First-principles data

cubic Mg4P6N12Te (space group I-43m, No. 217) by first-order quasi-harmonic phonons in HSE06 (with r2SCAN's k-mesh correction) => HSE06 maximum directional coefficient of thermal expansion at 300 K 2.4 ppm/K, largest absolute eigenvalue of the HSE06 thermal expansion tensor αij at 300 K 2.4 ppm/K
delafossite copper aluminum dioxide (space group R-3m, No. 166) by first-order quasi-harmonic phonons in HSE06 (with r2SCAN's k-mesh correction) => HSE06 maximum directional coefficient of thermal expansion at 300 K 8.1 ppm/K